According to DFT (LDA), InBiSe2 (space group Pm) (remark: doubtful: it includes the strain energy of another functional's geometry) has a configurational energy relative to the ordered R3m structure containing 40% unlike pairs of 37.52 meV/atom.
At the DFT-r2SCAN level, ordered Mg0.25Hg0.5Zn0.25Te (space group No. 160) (ordered R3m structure with 10% unlike-atom pairs) shows a configurational energy relative to the ordered R3m structure containing 40% unlike pairs of -2.127 meV/atom.